[r2SCAN+SOC] Al₁₂W [No. 204], Ge incorporated on the W sublattice (Ge_W), 1-in-4 replacement: density of states N(E) averaged over approximately EF ± 0.4 eV = 0.303 states/eV per atom
[WC] GaInAg₂Sr [No. 44]: density of states N(E) averaged over approximately EF ± 0.4 eV = 0.451 states/eV per atom
[vdW-DF3-opt2] BiIn₃Mg₁₂ [No. 123], neutral interstitial C atom (Cᵢ), periodic cell with 32 atoms (remark: doubtful): density of states N(E) averaged over approximately EF ± 0.4 eV = 0.391 states/eV per atom
[AM05] ordered In₀.₄Ga₀.₆Sb [No. 22], As incorporated on the Sb sublattice (As_Sb) (next to 4 Ga and 2 Sb), 1-in-15 replacement: density of states N(E) averaged over approximately EF ± 0.4 eV = 0.411 states/eV per atom
[HSE06] Fe₃Mg₂P [No. 166] (remark: not the ground state; doubtful: the run may have ended in a false, metastable or unconverged electronic or spin state): density of states N(E) averaged over approximately EF ± 0.4 eV = 0.453 states/eV per atom, spin polarization ratio near the Fermi energy = -41.67 %
[AM05] Y₃CTe [No. 63], Hf incorporated on the Y sublattice (Hf_Y) (14-fold site), 1-in-18 replacement: density of states N(E) averaged over approximately EF ± 0.4 eV = 0.738 states/eV per atom
[optB88-vdW] SnZr₃N [No. 63], Ge incorporated on the Sn sublattice (Ge_Sn), 1-in-6 replacement: density of states N(E) averaged over approximately EF ± 0.4 eV = 0.506 states/eV per atom
[r2SCAN+rVV10] Sc₈C₃N [No. 166], neutral Sc vacancy defect (Vac_Sc) (next to 2 C and 1 N), periodic cell with 24 atoms: density of states N(E) averaged over approximately EF ± 0.4 eV = 0.619 states/eV per atom
[LDA] Al₂NiIr₂MnHf₂ [No. 115]: density of states N(E) averaged over approximately EF ± 0.4 eV = 0.562 states/eV per atom
[HSE06] Mo₆WTa₅ [No. 71]: density of states N(E) averaged over approximately EF ± 0.4 eV = 0.517 states/eV per atom
[r2SCAN] ordered MoP₀.₇₅As₁.₂₅ [No. 8], neutral As vacancy defect (Vac_As) (site 5 of 5), periodic cell with 36 atoms: density of states N(E) averaged over approximately EF ± 0.4 eV = 0.400 states/eV per atom
[r2SCAN+SOC] Mg5GaSn [P4/mmm] (remark: doubtful): density of states N(E) averaged over approximately EF ± 0.4 eV = 0.245 states/eV per atom